First-principles data

IrAl (space group Pm$\bar{3}$m), nickel diffusion by exchange with a vacancy, on the Ir sublattice, in a pair with one Ir vacancy
functional: DFT-r2SCAN
QTAIM (Bader) net atomic charge of Ni at the saddle point: -1.33 e
μ(Ni) at the transition state: 0 μB
saddle-point relaxation volume: -0.6 Å^3
closest Ni-Al contact in the saddle-point configuration: 2.28 Å
closest Ni-Ir contact in the saddle-point configuration: 2.77 Å